Calculated properties

amorphous 32.5In<sub>2</sub>O<sub>3</sub>-25.2WO<sub>3</sub>-23.8SnO<sub>2</sub>-18.5ZnO (mol%) / DFT-r2SCAN (remark: a learned potential made the glass) / static dielectric constant 16.4
amorphous Sb27Ga17Ge6Te50 / r2SCAN with HSE06's shift (remark: a learned potential made the glass) / refractive index at 1550 nm 4.456
amorphous 64SnO<sub>2</sub>-21SiO<sub>2</sub>-15ZnO (mol%) / r2SCAN+rVV10 (remark: a learned potential made the glass) / density 5.522 g/cm³ / Young's modulus 107 GPa / mean coordination of the cations 5.20 / mean bond length 1.984 Å / formation energy -1.96 eV/atom
amorphous Ta50Al20Ba18Y12 oxide / r2SCAN with HSE06's shift (remark: a learned potential made the glass) / theoretical Tauc gap 5.02 eV / refractive index at 633 nm 1.945
amorphous 60.2HfO<sub>2</sub>-32.3MgO-7.5La<sub>2</sub>O<sub>3</sub> (mol%) / r2SCAN+rVV10 (remark: a learned potential made the glass) / density 7.542 g/cm³ / Young's modulus 127 GPa / mean coordination of the cations 5.95 / mean bond length 2.149 Å / formation energy -3.55 eV/atom
amorphous 39TiO<sub>2</sub>-31HfO<sub>2</sub>-30SiO<sub>2</sub> (mol%) / DFT-r2SCAN (remark: a learned potential made the glass) / static dielectric constant 13.8
amorphous 31Ga<sub>2</sub>O<sub>3</sub>-24In<sub>2</sub>O<sub>3</sub>-45HfO<sub>2</sub> (mol%) / r2SCAN with HSE06's shift (remark: a learned potential made the glass) / refractive index at 633 nm 1.998
amorphous 65.9HfO<sub>2</sub>-17.6Ta<sub>2</sub>O<sub>5</sub>-16.5SiO<sub>2</sub> (mol%) / r2SCAN+rVV10 (remark: a learned potential made the glass) / density 7.855 g/cm³ / Young's modulus 117 GPa / mean coordination of the cations 5.87 / mean bond length 2.022 Å / formation energy -3.38 eV/atom
amorphous 77Al<sub>2</sub>O<sub>3</sub>-23BaO (mol%) / r2SCAN+rVV10 (remark: a learned potential made the glass) / density 3.474 g/cm³ / Young's modulus 106 GPa / mean coordination of the cations 4.83 / mean bond length 2.010 Å / formation energy -3.23 eV/atom
amorphous Al38Hf33Ba29 oxide / DFT-r2SCAN (remark: a learned potential made the glass) / static dielectric constant 12.9
amorphous Hf57La43 oxide / r2SCAN with HSE06's shift (remark: a learned potential made the glass) / theoretical Tauc gap 5.32 eV / refractive index at 633 nm 2.074
amorphous 66.7PbO-33.3Ta<sub>2</sub>O<sub>5</sub> (mol%) / r2SCAN with HSE06's shift (remark: a learned potential made the glass) / theoretical Tauc gap 3.90 eV / refractive index at 633 nm 2.227
a-Si<sub>34</sub>Ga<sub>20</sub>Te<sub>30</sub>Se<sub>16</sub> / r2SCAN with HSE06's shift (remark: a learned potential made the glass; this method failed a lab check: Tauc gap, between like materials) / theoretical Tauc gap 1.29 eV
amorphous 78.8SiO<sub>2</sub>-21.2Na<sub>2</sub>O (mol%) / r2SCAN+rVV10 (remark: a learned potential made the glass) / density 2.336 g/cm³ / Young's modulus 51.1 GPa / mean coordination of the cations 4.38 / mean bond length 1.952 Å / formation energy -2.80 eV/atom
amorphous 43.7Al<sub>2</sub>O<sub>3</sub>-41.3CaO-15.1P<sub>2</sub>O<sub>5</sub> (mol%) / r2SCAN with HSE06's shift (remark: a learned potential made the glass) / theoretical Tauc gap 6.12 eV / refractive index at 633 nm 1.633
amorphous 55In<sub>2</sub>O<sub>3</sub>-37.2SiO<sub>2</sub>-7.8SnO<sub>2</sub> (mol%) / DFT-r2SCAN (remark: a learned potential made the glass) / static dielectric constant 12.0